{"formula": "amorphous In-Ga-Zn oxide (In:Ga:Zn = 2:3:1)", "case": "Ga atom (with a share of the trapped electrons; neighbours O at 1.96, 1.96 and 1.99 Å; nearest metal Zn at 2.32 Å; 2.84 Å from the defect) at interstitial H (charge -1; as a hydroxyl; nearest metals In at 2.6 Å, Ga at 2.8 Å, In at 2.9 Å, Ga at 3.0 Å and In at 3.1 Å)", "xc": "HSE06 on r2SCAN geometries", "remark": "such values missed their lab check; a learned potential made the glass; metals trap two of the electrons, and in HSE06 such forms are almost never as stable as charge +1; includes a lasting rearrangement of the glass", "⁷¹Ga quadrupolar coupling constant C_Q [MHz]": -32.8, "asymmetry parameter η of the electric field gradient tensor": 0.49}
{"formula": "a-GaZnO (Ga:Zn = 1:1)", "case": "Ga atom (bonded to 4 O; 3.03 Å from the defect) at an O vacancy holding two H (charge +2; as one H on metal and a hydroxyl; the missing O was bonded to 2 Ga and 1 Zn; nearest metals Zn at 1.7 Å, Ga at 1.8 Å, Ga at 3.0 Å, Ga at 3.1 Å and Ga at 3.6 Å)", "xc": "LAK on r2SCAN geometries", "remark": "such values missed their lab check; a learned potential made the glass; includes a lasting rearrangement of the glass", "⁷¹Ga quadrupolar coupling constant C_Q [MHz]": -17.8}